Simulation summary

Formula	System	Theory	Remark	Initial-state O 1s binding-energy shift (relative to its element's mean in the defect-free film) [eV]	Initial-state O 1s binding-energy shift (relative to the same atom without the defect) [eV]
amorphous InGaZnO4	O atom (bonded to 2 In, 1 Ga and 1 Zn; 3.60 Å from the defect) at an O vacancy holding two H (charge +2; as one H on metal and a hydroxyl; the missing O was bonded to 2 In and 1 Ga; nearest metals Ga at 1.8 Å, In at 2.1 Å, In at 3.0 Å, Ga at 3.7 Å and Ga at 3.7 Å)	DFT (r2SCAN)	not checked against measurements; a learned potential made the glass; without the cell's charged background, about 0.2 eV higher per unit of positive charge; with the core hole its sign may differ	0.50	0.12